First-principles data

reaction Cu(cyclo[CCHCHCHCH])* → Cu* + cyclo[CCHCHCHCH]* on Al/Cu-terminated η2-CuAl(001) (axes b < c < a) | rev-vdW-DF2 (remark: this method puts whole depositions too far uphill) | reaction energy (each species adsorbed separately): 0.02 eV
otherwise H-terminated Ge(001)-(2×1), reaction SiHCl3(g) → SiHCl2* + Cl* (dissociative adsorption; SiHCl2 goes to the Ge atom and Cl to the Ga atom) at the two atoms of one dimer (bare Ge and bare Ga), lateral cell area of 2.56 nm² | HSE06-D3(BJ)//r2SCAN+rVV10 (remark: not checked against measurements; its electronic state is in doubt) | reaction energy (from the separated reactants to the product): -1.43 eV
the reaction SiH3Cl* → SiH3* + Cl* on Si-terminated TaSi2(10-12) precovered with 9.2 Cl per nm², 1.53 nm² cell | r2SCAN+rVV10//rev-vdW-DF2 (remark: not checked against measurements; the surface itself rearranges; the layer rearranges into a lower form than its reference; the layer rearranges into a higher form than its reference, and a lower one may exist; an adsorbed state may be short-lived; the layer has a lower arrangement that the search missed; may include a further rebuilding of the surface; the layer is metastable) | reaction energy (each species adsorbed separately): 1.58 eV
H loss from cyclo[C(CH₃)CH₂CH₂CH₂CH]* to the surface, giving cyclo[C(CH₃)CH₂CH₂CHCH]* + H*, on Ir(100) | RPBE//rev-vdW-DF2 (remark: not checked against measurements) | reaction energy (each species adsorbed separately): -0.32 eV
bare β-Ga2O3(010), etch step *GaF + HF(g) → *GaF-F + H (on 1 O), where F is shared with Ga (HF splitting its H-F bond; once the site has reacted with 1 HF), 1.37 nm² cell | r2SCAN+rVV10 (remark: not checked against measurements; a surface atom is also pulled from its site; the surface is metastable, as it has a lower form) | reaction energy (from the separated reactants to the product): -1.18 eV
otherwise clean GaN(10-10) containing one Sc in the nearest equivalent top site not bonded to the site, reaction CH3* + H* → CH4(g) (recombinative desorption) at two bonded surface atoms (Ga-CH3 and N-H), lateral cell area of 1.32 nm² | RPBE//r2SCAN+rVV10 (remark: not checked against measurements) | reaction energy (to the separated products): 1.10 eV | reaction energy (to the adsorbed products, before desorption): 1.00 eV | desorption energy of the gaseous product: 0.10 eV
surface reaction SiH₂I₂(ads) → SiH₂I(ads) + I(ads) on Co/Si-terminated CoSi(100) initially covered with CH₂CHCH₂ at 3.4 per nm², lateral cell area: 1.17 nm² | rev-vdW-DF2 (remark: not checked against measurements; the layer rearranges into a higher form than its reference, and a lower one may exist; it may split as it lands) | reaction energy (each species adsorbed separately): -0.92 eV
2×2 In adatom structure of clean InN(0001), reaction NH3(g) → NH2* + H* (dissociative adsorption; NH2 goes to the In rest atom and H to the In adatom) at an adatom and the nearest rest atom (bare In and bare In), lateral cell area of 1.30 nm² | r2SCAN+rVV10 (remark: not checked against measurements; its electronic state is in doubt; the path was followed in a higher electronic state) | reaction energy (from the separated reactants to the product): -1.49 eV
dissociation of adsorbed SiH₃Cl into adsorbed SiH₃ and adsorbed Cl on the Si-terminated (011) surface of PtSi (b < a < c setting) precovered with 17.7 Pt per nm², lateral cell area: 1.58 nm² | RPBE//rev-vdW-DF2 (remark: not checked against measurements; an adsorbed state may be short-lived; it may split as it lands; a bond is so stretched that an adsorbate may be little more than its pieces) | reaction energy (each species adsorbed separately): -1.12 eV
a-SiC:H with 42 at.% H (modeled as Si₄₀C₄₄H₆₀), reaction Si-C + CH3OH → Si-OCH3 + H-C of one molecule with one Si-C bond, reaction at Si having 1 Si–H and 3 Si–C bonds, cleaving a representative 1.86 Å bond to C that is 4-fold coordinated by Si at 95°, 104° and 109° to the cleaved bond | PBE0-D3(BJ) on r2SCAN+rVV10 geometries (remark: the same calculation in r2SCAN+rVV10 missed its lab check on reaction energies; the glass is a bond-switching model) | reaction energy (from the free gas and the empty glass, negative if favourable): 1.24 eV
amorphous Si₂N₂O terminated with 1.7 NH₂, 3.4 OH and 3.4 NH groups per nm², etch step (*N)(*O)2Si(NH2) + HF(g) + NH3(g) → (*N)(*O)SiF(NH2) + *OH + NH3(g) (HF breaking the Si-O back bond, with NH3 as the proton's relay), reacting Si: initial d(Si-O) = 1.63, 1.64 Å, d(Si-N) = 1.71, 1.72 Å, 1.63 Å bond broken, 1.18 nm² supercell | r2SCAN+rVV10 (remark: not checked against measurements; its edge-sharing tetrahedra may be unusually reactive; one patch of a glass that a learned potential made; one site of one small amorphous model; the surface is metastable, as it has a lower form) | reaction energy (from the separated reactants to the separated products): -0.36 eV | reaction energy (from the separated reactants to the adsorbed products, before desorption): -1.24 eV
hydroxylated α-cristobalite SiO₂(101) (single silanols, 4.9 OH/nm²), reaction O-TaCl3(OH)* + H2O → O-TaCl2(OH)2* + HCl (co-reactant's ligand exchange; following O-H* + TaCl5 → O-TaCl4* + HCl and then O-TaCl4* + H2O → O-TaCl3(OH)* + HCl; the grafted Ta is bonded to one O and one OH of the surface), lateral cell size 1.63 nm² | rev-vdW-DF2//r2SCAN+rVV10 (remark: not checked against measurements) | reaction energy (from the separated reactants to the separated products): 0.11 eV | reaction energy (from the separated reactants to the separated products, at the best site found): -0.16 eV | reaction energy (from the separated reactants to the adsorbed products, before desorption): -0.36 eV | desorption energy of the gaseous product: 0.47 eV
reaction Ni(tmeda)(CH3)Cl* → Ni(tmeda)Cl* + CH3* on Al-terminated Ni2Al3(10-11), tmeda: tetramethylethylenediamine | optB88-vdW//rev-vdW-DF2 (remark: this method puts whole depositions too far uphill; a bond is so stretched that an adsorbate may be little more than its pieces) | reaction energy (each species adsorbed separately): -0.83 eV
amorphous Si4O5N2, reaction Si-O + H2 → Si-H + H-O of one molecule with one Si-O bond, at one 1.63 Å bond picked as typical, with the attacked Si bonded to 2 O and 2 N, and the leaving O to 2 Si at an angle of 152° to the bond | r2SCAN on r2SCAN+rVV10 geometries (remark: the same calculation in r2SCAN+rVV10 missed its lab check on reaction energies; a learned potential made the glass) | reaction energy (from the free gas and the empty glass, negative if favourable): 2.22 eV
CNH₂* dissociation into NH₂* and C* on Mo/Si-terminated t-MoSi₂(110) | RPBE//rev-vdW-DF2 (remark: not checked against measurements) | reaction energy (each species adsorbed separately): -0.24 eV
the reaction CH3CH2OH* → CH3CH2O* + H* on Rh(111) precovered with 1.9 (MeCp) per nm², 1.57 nm² cell | RPBE//rev-vdW-DF2 (remark: not checked against measurements) | reaction energy (each species adsorbed separately): 0.23 eV